Simulation summary

[r²SCAN+rVV10] LaF₃(0001) facet, ligand transfer F* + NbCl5 → Cl* + NbFCl4, which hands Cl to a top La atom (originally bonded to 9 F), surface unit cell of 1.33 nm²: q_Bader(F, reacting atom) at the TS = -0.75 e, q_Bader(Nb, reacting atom) at the TS = 2.58 e, q_Bader(Cl, reacting atom) at the TS = -0.71 e